Computed values

IrNi2Cu2Al5 in Cm was studied in DFT-PBEsol, where its average bond length from Cu to its 10 closest atoms equals 2.555 angstrom.